DFT results

DFT-LDA predicts that a sheet of Sn2SeTe has an electron affinity χ of 3.96 eV.